Q: What does r2SCAN+rVV10 give for LaCuSb2 (P4/nmm)?
A: The compression modulus is 73 GPa.

Q: What does HSEsol give for Hg8Cd3OsTe8S4 (Cm)?
A: The formation energy is -0.22 eV atom⁻¹.

Q: What does RPA, on RPBE's structures give for an Ag5TlIn7(011) slab (Imm2) (remark: relaxed again to a volume 9% larger than its try's)?
A: The RPA adsorption energy of OH is -0.06 eV.

Q: What does r²SCAN give for Zr4GaN2 (Cmcm)?
A: The equilibrium crystal shape (ECS) elongation is 1.09, the flatness of the equilibrium crystal habit is 1.02, the Wulff area ratio A_{hkl}/A_total for the dominant form is 42 %, the weighted surface energy of the Wulff shape is 1.871 J m-2, the formation energy E_f of 5 nm NPs is -1.132 eV atom⁻¹ and the sphericity of the equilibrium crystal shape is 0.92.

Task: estimate the the study of a defect (r2SCAN, against HSE06's band edges, with one trapped carrier's self-interaction removed) result for lanthanum on the zirconium site (La_Zr) in zirconium oxide (ZrO2) (Pca21).
Answer: E_f(defect) at E_F = (E_V + E_C)/2 for the most favorable chemical potentials 0.77 eV

Task: estimate the r²SCAN result for CuSb (P63/mmc).
Answer: degree of current spin polarization (negative when minority-spin dominated) 0.00 %, smallest principal plasma frequency 7.51 eV, largest principal value of the plasma frequency tensor 7.94 eV, resistivity–mean free path product 8.7 10⁻¹⁶ Ω m², product of bulk resistivity and mean free path along the most favourable axis 7.9 10⁻¹⁶ Ω m² and ρλ along the worst axis 9.2 10⁻¹⁶ Ω m²

Task: estimate the r2SCAN+rVV10 result for La4Au2O (Fd-3m).
Answer: weighted surface energy of the Wulff shape 1.06 J m-2, flatness of the equilibrium crystal habit 1, equilibrium crystal shape (ECS) elongation 1, sphericity of the equilibrium crystal shape 0.99 and formation energy E_f of 5 nm NPs -1.163 eV atom⁻¹

Task: estimate the r²SCAN result for a ZrTiPd(001) slab (Amm2).
Answer: specific surface energy 1.72 J m-2

Task: estimate the r²SCAN result for Sc4ZrN5 (Immm).
Answer: surface energy for the energetically favored orientation and termination 1.44 J m-2 and Φ (lowest-energy face, lowest-energy termination) 2.37 eV

Q: What does HSE06 give for SrSc2O4 (Pnma)?
A: The calculated E_gap is 5.15 eV.

Task: estimate the r²SCAN result for magnesium hafnate (MgHfO3) (R-3).
Answer: V/N 11.4 Å3/atom

Task: estimate the r2SCAN+rVV10 result for a CuIn3P2S2(001) slab (P-4m2).
Answer: valence band maximum below the vacuum level 6.29 eV

Q: What does r²SCAN give for Zr3SnO8 (P-43m)?
A: The D_calc is 6.41 g/cc, the energy relative to competing phases is 48 meV atom⁻¹ and the atomization energy per atom is 6.81 eV atom⁻¹.

Q: What does r²SCAN give for a Zr5Co4Ni(101) slab (P4/mmm)?
A: The specific surface energy is 2.32 J m-2.

Q: What does r²SCAN give for Hf4Ni4Si7 (I4/mmm)?
A: The D_calc is 9.14 g/cc, the energy relative to competing phases is 11 meV atom⁻¹, the atomization energy per atom is 5.86 eV atom⁻¹ and the electronic DOS g(E_F) is 0.40 per eV per atom.

Task: estimate the r²SCAN result for GdAuZn2 (Cmcm).
Answer: maximum local magnetic moment 7.17 μB, saturation magnetization 1.17 T, absolute spin polarisation at the Fermi level 6 % and energy of the lowest non-ferromagnetic order relative to the ferromagnetic state 23 meV per magnetic atom